Computed values

## orthorhombic titanium disilicide (TiSi2) (space group Cmcm), helium diffusing interstitially, parallel to [001], where diffusion is fastest
r²SCAN+rVV10 + harmonic transition-state theory on rescaled r²SCAN geometries and vibrations results
remark: not checked against measurements; the barrier within one plane is at rougher settings; most of the impurity would be trapped at vacancies, so a measured diffusivity would be lower; reaching this path from the most stable site may cost more
common logarithm of the diffusion constant in m² s⁻¹ at 100 °C: -17.1
common logarithm of the diffusion constant in m² s⁻¹ at 400 °C: -12.2
common logarithm of the diffusion constant in m² s⁻¹ at 800 °C: -9.9
activation energy for diffusion from the Arrhenius slope at 400 °C: 0.82 eV
log10 of the diffusion pre-exponential factor D0 (m²/s) at 400 °C: -6.1

## cubic tantalum carbide (TaC) (space group Fm-3m), helium diffusing interstitially
PBEsol + harmonic transition-state theory on rescaled r²SCAN geometries and vibrations results
remark: not checked against measurements; the barrier differs much at the rougher settings that chose the path; most of the impurity would be trapped at vacancies, so a measured diffusivity would be lower
common logarithm of the diffusion constant in m² s⁻¹ at 100 °C: -15.3
common logarithm of the diffusion constant in m² s⁻¹ at 400 °C: -11.2
common logarithm of the diffusion constant in m² s⁻¹ at 800 °C: -9.3
activation energy for diffusion from the Arrhenius slope at 400 °C: 0.69 eV
log10 of the diffusion pre-exponential factor D0 (m²/s) at 400 °C: -6.1